Computed values

At the ωB97X-D3(BJ) level, the transition state of the gas-phase ligand exchange Ta(N(CH3)2)5 + SiH2Cl2 → Ta(N(CH3)2)4Cl + SiH2ClN(CH3)2 (singlet channel, step 1 out of 2) shows a length of the Ta–N bond that is cleaved in the reaction of 2.13 Å, a Mayer bond order of the Ta–N bond broken in the reaction of 0.76, a length of the Si–Cl bond that is cleaved in the reaction of 2.06 Å, a Mayer bond order of the Si–Cl bond broken in the reaction of 1.03, a d(Ta–Cl) for the bond formed by the reaction of 3.07 Å and a MBO(Ta–Cl) for the bond formed during the reaction of 0.23.
At the ωB97X-D3(BJ) level, the gas-phase formation of Ta(NH₂)₂Cl₃ and HCl from Ta(NH₂)Cl₄ and NH₃ by protonolysis shows a length of the newly formed Ta–N bond in the first product of 1.97 Å, a Ta–N Mayer bond order in the first product (new bond) of 1.24, a Hirshfeld charge of Ta in the first product of 0.67 e, a length of the new hydrogen–chlorine bond in the second reaction product of 1.28 Å and a Mayer bond order of the second product's new hydrogen–chlorine bond of 0.99.
According to ωB97X-D3(BJ), the transition state of the gas-phase protolysis Ta((CH3)3CN)(N(CH3)2)3 + CH3OH → Ta((CH3)3CN)(N(CH3)2)2(CH3O) + HN(CH3)2 (singlet path) has a r(Ta–N) for the bond being broken of 2.17 Å, a Mayer bond order for the Ta-N bond being cleaved of 0.69, a r(H–O) for the bond being broken of 1.13 Å, a Mayer bond order for the H-O bond being cleaved of 0.60, a length of the developing tantalum–oxygen bond of 2.38 Å and a Mayer bond order of the forming Ta-O bond of 0.34.
At the ωB97X-D3(BJ) level, the gas-phase ligand exchange Ta((CH3)3CN)(N(CH3)2)3 + SiH2I2 → Ta((CH3)3CN)(N(CH3)2)2I + SiH2IN(CH3)2 shows a Ta–N interatomic distance for the bond that reacts in the first reactant of 2.00 Å, a Mayer bond index for the Ta-N bond that reacts in the first reactant of 1.06, a Hirshfeld charge of Ta in the first reactant of 0.67 e, a bond distance d(Si–I) (reactant 2, reacting bond) of 2.41 Å, a Mayer bond order (MBO) of the reactive Si–I bond in the second reactant of 1.18 and a net atomic charge of Si in the second reactant from Hirshfeld analysis of 0.24 e.